| compound | space group | theory | remark | formation enthalpy [eV per atom] |
|---|---|---|---|---|
| V₅Al₂C₃ | R3̄m, rhombohedral | r2SCAN+D3(BJ)-ATM | doubtful: it includes the strain energy of another functional's geometry | -0.64 |